{"compound": "Sr₃BaCs₄Sb₃AsO₁₂", "space_group": "R3", "method": "G0W0@r²SCAN (with r²SCAN's spin-orbit coupling added)", "theoretical lowest direct G₀W₀ quasiparticle gap including SOC [eV]": 5.72, "theoretical Eg,dir − Eg (G0W0+SOC) [eV]": 0.08}
{"compound": "CrGeS₃", "space_group": "R3̄", "method": "r²SCAN+rVV10", "V/N [Å3/atom]": 19}
{"compound": "PF₃", "space_group": "Cm", "method": "HSE06+D3", "V/N [Å3/atom]": 18}
{"compound": "TaHfSrTlO₆", "space_group": "P4/nmm", "method": "r2SCAN", "theoretical electronic band gap [eV]": 2.7}
{"compound": "potassium gold sulfide (KAuS)", "space_group": "Pnma", "method": "r²SCAN+rVV10", "magnetic moment per atom [μB per atom]": 0.0}
{"compound": "magnesium hafnium nitride (MgHf₂N₃)", "space_group": "Immm", "method": "r2SCAN", "formation energy per atom [eV atom⁻¹]": -1.8}
{"compound": "intermetallic HfMo", "space_group": "Pm3̄m", "method": "r2SCAN", "remark": "the magnetic order is undecided", "magnetic moment per atom [μB per atom]": 0.3}
{"compound": "intermetallic ReAl₂ (001)", "space_group": "I4/mmm", "method": "r2SCAN", "workfunction [eV]": 3.4}
{"compound": "molybdenite (MoS₂)", "space_group": "P6₃/mmc", "method": "r²SCAN+rVV10", "lattice thermal conductivity along the most conductive direction at 300 K (dispersion-corrected r2SCAN) [W m⁻¹ K⁻¹]": 100.1}
{"compound": "platinum titanium oxide (Pt₂TiO₆)", "space_group": "P4₂/mnm", "system": "(111) face", "method": "r²SCAN+U", "remark": "may be polar", "surface energy γ [J/m^2]": 1.7}
{"compound": "HgSe", "space_group": "C2/c", "method": "r²SCAN+D4", "crystallographic density Dx [g/cm³]": 8.41, "energy above the convex hull of competing phases [meV per atom]": 33, "expt.": "HgSe (sphalerite, F-43m): density 8.25 g/cm³"}
{"compound": "dysprosium zirconium boride (DyZrB₄)", "space_group": "P6/mmm", "system": "(112̄4) face", "method": "r2SCAN", "surface energy γ [J/m^2]": 2.6}